DFT results

PBEsol run on tetragonal As4 Be1 Sn2 Zn1 (space group I-4, #82) finished: B_0 = 64 GPa